Rh2ZnGe [No. 123]; r2SCAN meta-GGA; density of states within about 0.4 eV of the Fermi energy 0.391 states/eV per atom
Hf6CoPd2(010) surface [No. 38], 6.9 Å thick layer; DFT (PBEsol); work function Φ 4.10 eV
LaNiSb [P63/mmc], (11-20) surface, 6.5 Å film; WC (remark: doubtful: it includes the strain energy of another functional's geometry); surface energy σ 1.38 J/m2
TiAl3-type HfGa3, Sn-on-Ga substitution (site 2 of 2), sublattice concentration 1/27; r²SCAN+SOC; density of states within about 0.4 eV of the Fermi energy 0.241 states/eV per atom
FeCoPt2(110) surface [No. 47], 4.3 Å thick layer; DFT (PBEsol); net magnetization 1.50 μ_B/atom
Heusler Co2MnGa [No. 225], Re-on-Ga substitution, 25% Re-doped; r2SCAN meta-GGA (remark: doubtful: the average over energy may be far from the value at the Fermi level itself, and can even change the other way); spin polarization near the Fermi level 33.21 %
CaYAgAl(110) surface [No. 216], 7.7 Å thick layer; DFT (PBEsol); density of states within about 0.2 eV of the Fermi energy 0.829 states/eV per atom
InGa2P2Sb(010) surface [No. 8], 4.1 Å thick layer; r2SCAN meta-GGA; E_vac − E_VBM 5.48 eV
W2RuNi [No. 123], Ir-on-Ru substitution, sublattice concentration 1/8; HSE06 hybrid DFT (remark: doubtful: it includes the strain energy of another functional's geometry); ΔE_sub -0.64 eV
SnGe3O8 [No. 10]; revPBE0; calculated max. energy gap near E_F 4.055 eV; calculated highest occupied to lowest unoccupied eigenvalue gap 4.055 eV
InGaSSe [Pmn21], (100) surface, 5.8 Å film; HISS; calculated lowest direct bandgap 1.446 eV
Mg2LaPt2 [P2/m], Ca substituting for Mg, 1 in 12; DFT (PBEsol); density of states within about 0.4 eV of the Fermi energy 0.560 states/eV per atom
RuPt2Al4(10-11) surface [No. 166], 10.8 Å thick layer; DFT-LDA; work function Φ 4.60 eV
TaNbW4Mo10 [No. 123]; r2SCAN meta-GGA; crystal density 12.83 g/cc; mean nearest-neighbour distance 2.744 Å; a-axis length 6.341 Å; c-axis lattice parameter 6.337 Å; average distance between Nb and its 8 nearest neighbours 2.743 Å; average distance between Ta and its 8 nearest neighbours 2.747 Å
Zr2Ge3SiN8 [No. 160], Sn-on-Si substitution, sublattice concentration 1/4; DFT-LDA (remark: doubtful: it includes the strain energy of another functional's geometry); ΔE_sub 2.04 eV
Ti2Fe2IrRhAl2 [No. 115], neutral antisite Ir on the Al sublattice, 32 atoms/cell; r2SCAN meta-GGA (remark: doubtful); average nearest-neighbor outward relaxation at the defect site 0.040 Å; maximum host-atom displacement 0.090 Å
SnGe5 [No. 186], neutral Li interstitial, 48-atom host supercell, Ge-rich regime; DFT-LDA (remark: doubtful: it includes the strain energy of another functional's geometry); formation energy E_f -0.37 eV
LaIr2B2N [No. 139], Rh-on-Ir substitution, sublattice concentration 1/10; DFT (PBEsol); density of states within about 0.4 eV of the Fermi energy 0.200 states/eV per atom
In2Ga2S3Te3, Se-on-S substitution (site 1 of 3) in a sheet, sublattice concentration 1/6; HISS+SOC; calculated max. energy gap near E_F 1.018 eV; calculated highest occupied to lowest unoccupied eigenvalue gap 1.018 eV
Zr2Pt2TeS2Se5 [Pm]; rSCAN (remark: doubtful: it includes the strain energy of another functional's geometry); mixing energy relative to Zr2Pt2S3Se5 and Zr2Pt2Te3Se5 in the Pm structure 72.90 meV/atom
Tl3NbO4 [No. 44], Cd-on-Tl substitution (3-fold site), sublattice concentration 1/12; HSE06 hybrid DFT; calculated max. energy gap near E_F 1.689 eV; calculated highest occupied to lowest unoccupied eigenvalue gap 1.279 eV; M_tot per cell 1 μ_B; largest on-site spin moment 0.125 μ_B
WV2O6 [P42/mnm], In substituting for W, 1 in 4; DFT (PBEsol); ΔE_sub 1.44 eV
Cd3ZnS2Se2 [No. 35], P-on-Se substitution, sublattice concentration 1/8; r²SCAN+D4; ΔE_sub 2.36 eV
In2AlAsSb2(100) surface [No. 119], 6.6 Å thick layer; MS-B86bl; E_vac − E_VBM 4.67 eV
Ca6ZnAl(100) surface [No. 139], 10.5 Å thick layer; HSE06 hybrid DFT (remark: doubtful: it includes the strain energy of another functional's geometry); surface energy σ 0.54 J/m2
CuSbSe [No. 62], neutral Cu monovacancy, 24-atom supercell, referenced to the pure elements; PET-OMAD-S (machine-learned potential); formation energy E_f 0.23 eV
MnPt3O8 [R-3m], sheet, 1 layer; optB88-vdW (remark: not the ground state); largest on-site spin moment 2.724 μ_B
MnAl6 [Cmcm]; HISS; density of states within about 0.4 eV of the Fermi energy 0.199 states/eV per atom
1T-platinum(IV) sulfide, Bi-on-S substitution, sublattice concentration 1/18; BEEF-vdW (remark: doubtful); M_tot per cell 0.407 μ_B; largest on-site spin moment 0.052 μ_B
Y2Pd5Si2 [P4/mmm]; HSE06 hybrid DFT; calculated E_gap 0.00 eV
Sr2Zn2GeSn(11-20) surface [No. 187], 8.9 Å thick layer; HSE12; calculated E_gap 0.80 eV
AgBi2F8(110) surface [No. 12], 7.0 Å thick layer; HSE06 hybrid DFT (remark: doubtful: it includes the strain energy of another functional's geometry); surface energy σ 0.20 J/m2